Computed values

Compound  Symmetry  Case  Theory  Electron affinity χ [eV]
hexagonal HNiOCl(11-20) slab  No. 186  8.3-Å-thick slab  r2SCAN+rVV10  4.89